Calculated properties

rhombohedral ZrTeHBr (R3m, No. 160) by DD-RSH-CAM → calculated band-gap energy 2.18 eV